First-principles data

## SnCdAu3 (P3m1, #156), +3.6% shear strain between [11-20] and [0001]
GGA-PBEsol results
avg. NN distance r_NN: 2.763 angstrom